Si on As's site in zinc-blende AlAs [F-43m] was studied in r²SCAN with HSE06 band edges (remark: a further charge may be stable; this method missed its lab check), where its highest stable charge equals 0.00 e and its lowest stable charge equals -1 e. Within r²SCAN+rVV10 with HSE06 band edges, a Ti dopant on a Mo site (Ti(Mo)) in 2H-molybdenum(IV) selenide [P6₃/mmc, No. 194] (remark: a lower state may be missing; this method missed its lab check) is found to have a highest stable charge of 0.00 e.